Calculated properties

At the r²SCAN level, cubic monocalcium silicate perovskite in Pm-3m, No. 221 shows a calculated band gap Eg of 4.9 eV.